Q: What does r²SCAN+rVV10 give for Ca<sub>3</sub>BeCdAs<sub>2</sub>S<sub>2</sub> [R-3m, no. 166]?
A: The volumetric mass density is 3.86 g/cm^3, the signed distance to the hull of all other phases (positive above) is 50 meV/atom and the cohesive energy is 4.16 eV per atom.

Q: What does r²SCAN+U+rVV10 give for orthorhombic potassium permanganate [Pnma]?
A: The volumetric mass density is 2.92 g/cm^3.
In the lab, it shows a density of 2.7 g/cm³ (given as specific gravity).

Q: What does DFT-r2SCAN give for Ag<sub>3</sub>Zn<sub>2</sub>Ga [P2<sub>1</sub>/m, no. 11]?
A: The volumetric mass density is 9.08 g/cm^3, the cohesive energy is 2.40 eV per atom and the N(E<sub>F</sub>) is 0.254 per eV per atom.

Task: estimate the DFT-r2SCAN result for TbTiSi [P4/nmm, no. 129].
Answer: volumetric mass density 6.26 g/cm^3, signed distance to the hull of all other phases (positive above) -31 meV/atom and N(E<sub>F</sub>) 0.42 per eV per atom

Task: estimate the DFT (LDA) result for Mg<sub>2</sub>V<sub>2</sub>C [P-3m1, no. 164].
Answer: volumetric mass density 3.78 g/cm^3, signed distance to the hull of all other phases (positive above) 90 meV/atom and N(E<sub>F</sub>) 0.65 per eV per atom

Q: What does DFT-r2SCAN give for Zr2TaWC4 [P63/mmc]?
A: The volumetric mass density is 10.57 g/cm^3, the signed distance to the hull of all other phases (positive above) is 33 meV/atom, the cohesive energy is 7.94 eV per atom and the N(E<sub>F</sub>) is 0.24 per eV per atom.

Task: estimate the r²SCAN+rVV10 result for In2TeS4 [I4/m].
Answer: volumetric mass density 4.51 g/cm^3, signed distance to the hull of all other phases (positive above) 48 meV/atom and cohesive energy 3.38 eV per atom

Task: estimate the DFT-r2SCAN result for ThAu<sub>2</sub>InAl [Pnma, no. 62] (spin polarization neglected).
Answer: volumetric mass density 11.87 g/cm^3, cohesive energy 4.40 eV per atom and N(E<sub>F</sub>) 0.214 per eV per atom

Task: estimate the DFT-r2SCAN result for CuGePS [Pca2<sub>1</sub>, no. 29].
Answer: volumetric mass density 4.42 g/cm^3, signed distance to the hull of all other phases (positive above) 7 meV/atom and cohesive energy 3.81 eV per atom

Task: estimate the DFT-r2SCAN result for SrCaTi2O6 [Pmc21].
Answer: volumetric mass density 4.57 g/cm^3, signed distance to the hull of all other phases (positive above) 13 meV/atom and cohesive energy 6.47 eV per atom

Task: estimate the DFT-r2SCAN result for Rb<sub>2</sub>LiTaO<sub>4</sub> [C222<sub>1</sub>, no. 20].
Answer: volumetric mass density 4.81 g/cm^3, signed distance to the hull of all other phases (positive above) 30 meV/atom and cohesive energy 5.28 eV per atom

Task: estimate the DFT-r2SCAN result for PrMnNi<sub>4</sub> [Cmmm, no. 65].
Answer: volumetric mass density 8.16 g/cm^3, signed distance to the hull of all other phases (positive above) 5 meV/atom and N(E<sub>F</sub>) 0.65 per eV per atom